First-principles data

| crystal | system | functional | remark | result |
|---|---|---|---|---|
| a-HfO$_{2}$ with 6.7 OH per nm², modified by swapping OH for Br at 6.7 per nm² | recoil ejection of HfBr3 from the surface, whole HfBr$_{3}$ group kicked away from the surface along its normal, ligands shared with neighbours included, 2 Hf-O and 1 Br-Hf surface bonds, Hf 2.07 Å below the topmost atom, 1.19 nm² slab cell at 0 K | r2SCAN meta-GGA | not checked against measurements; a learned potential made the glass | rigid separation energy of neutral HfBr$_{3}$ from the surface (no atoms relaxed) 8.41 eV |
| rearranged form of amorphous InGaZnO4 with OH, then modified (added HF: 3.4 per nm²) | recoil ejection of Zn from the surface, kick along the outward normal to the Zn atom, which has 3 Zn-O and 1 Zn-F bonds to the surface and lies 1.29 Å below the highest atom, 1.16 nm² cell at 0 K | HSE06 on r²SCAN geometries | not checked against measurements; a learned potential made the glass | single-point removal energy of neutral Zn with no geometry optimization 8.88 eV |
| (110) surface of aluminum, initially bare, with 1.1 fluorine atoms added per square nanometer | recoil ejection of F from the surface, PKA: outermost F with 1 F–Al bond to the surface, direction: outward normal, cell: 0.90 nm², temperature: 0 K | RPBE on r²SCAN geometries | the same calculation in r2SCAN missed its lab check on differences between elements' cohesive energies | single-point removal energy of neutral F with no geometry optimization 5.24 eV |
| clean Si(100)-p(2×2) buckled-dimer surface after addition of 16.9 F atoms per nm² | recoil ejection of F from the surface, PKA: outermost F with 1 F–Si bond to the surface, direction: outward normal, cell: 1.18 nm², temperature: 0 K | RPBE on r²SCAN geometries | the same calculation in r2SCAN missed its lab check on differences between elements' cohesive energies | single-point removal energy of neutral F with no geometry optimization 6.21 eV |
| (110) surface of tungsten, initially bare, with 1.2 hydrogen atoms added per square nanometer | recoil ejection of WH from the surface, kick along the outward normal to the group WH as a whole with ligands that it shared with its neighbours, which has 10 W-W and 2 H-W bonds to the surface and whose W lies 1.10 Å below the highest atom, 0.85 nm² cell at 0 K | r²SCAN+rVV10 on r²SCAN geometries | the same calculation in r2SCAN missed its lab check on differences between elements' cohesive energies | rigid separation energy of neutral WH from the surface (no atoms relaxed) 11.35 eV |